First-principles data

Calculations on FeNiY$_3$ (space group C2/m) with DFT (r2SCAN) yield a site magnetic moment (max.) of 2.58 μB, a magnetisation μ$_{0M}$ of 0.00 T, an absolute spin polarisation at the Fermi level of 0.00 % and a ferromagnetic stabilization energy relative to the lowest competing magnetic order of -32 meV per magnetic atom.